Simulation summary

ZnAuPd3 (No. 15) was studied in r2SCAN meta-GGA, where its lattice constant a equals 4.746 Å, its lattice constant b equals 14.01 Å, its lattice constant c equals 4.765 Å, its density equals 12.71 g/cm³, its mean distance to the nearest neighbour equals 2.736 Å and its β of the conventional cell equals 106.3 °. Within BEEF-vdW, Au2GdSi2 (No. 139) is found to have a magnetic moment of 1.4 μB/atom.